DFT results

With r2SCAN+rVV10, we obtain for C17H18O2 (No. 4) an electron density-of-states effective mass of 7.3 m₀, a CB effective density of states at 300 K of 4.9e+20 cm⁻³, a ΔE to next CB of 0.00 eV, a valence-band density-of-states effective mass of 20 m₀, a N_v at 300 K of 2.2e+21 cm⁻³ and a ΔE(VB1–VB2) of 0.00 eV.